{"compound": "amorphous Si3N4 film surface with NH2 and NH site densities of 4.3 and 4.3 nm⁻², respectively", "system": "reaction N-H* + Ru(C6H6)(chd) → N-Ru(C6H6)(chd·H)* (Ru(C6H6)(chd) = (benzene)(1,3-cyclohexadiene)ruthenium) at a full inhibitor layer of acetylacetone (enol) (bound by Hacac + NH2* → C5H7O2* + NH3; 3.4 per nm²), less one molecule per cell,, 1.16 nm² cell", "method": "rev-vdW-DF2//r2SCAN+rVV10", "remark": "not checked against measurements; a spectator ligand has slipped on or left its metal; its edge-sharing tetrahedra may be unusually reactive; one patch of a glass that a learned potential made; the slab has a lower form", "reaction energy with the products still adsorbed, referenced to the separated reactants [eV]": 1.42}
{"compound": "the reaction Ti(CH3)2Cp2(g) + 4 SiHCl3(g) + 4 H2(g) → TiSi2(s) + 2 SiCl4(g) + 6 C2H4(g) + 4 HCl(g)", "method": "rev-vdW-DF2", "remark": "this method missed its lab check, putting depositions too far uphill", "reaction energy (electronic) [eV]": 3.96, "free energy of reaction, ΔGr, at 200 °C and a partial pressure of 1 bar for each gas [eV]": 1.86, "free energy of reaction, ΔGr, at 300 °C and a partial pressure of 1 bar for each gas [eV]": 1.34, "free energy of reaction, ΔGr, at 400 °C and a partial pressure of 1 bar for each gas [eV]": 0.85}